Computed values

## tetragonal Ga1 In1 Se2 in P4/mmm
PW91 results
DOS within ~0.2 eV of EF: 0.435 states/eV per atom
polycrystalline shear modulus in the Voigt-Reuss-Hill approximation: 19.00 GPa
modulus of elasticity (Hill average): 50.87 GPa
single-crystal elastic constant C11: 75.22 GPa
single-crystal elastic constant C12: 37.84 GPa
single-crystal elastic constant C13: 41.73 GPa

## tetragonal Cd1 Cu2 O4 Pb1 in P4mm
rev-vdW-DF2 results
DOS within ~0.2 eV of EF: 0.285 states/eV per atom
degree of spin polarisation around EF: -5.67 %